Compound & Symmetry & Method & Energy of mixing from Bi2AsSe and Sb2AsSe in the R-3m structure [meV/atom] \\
\hline
BiSb$_{5}$As$_{3}$Se$_{3}$ & Cm & PBEsol & 2.737 \\